Compound  Space group  System  Theory  Remark  E_strained − E_unstrained [meV atom⁻¹]
tetragonal CoPtSr2Si2  P-4m2, no. 115  under biaxial strain of +1.6% in the (001) plane  DFT-LDA  doubtful  4.838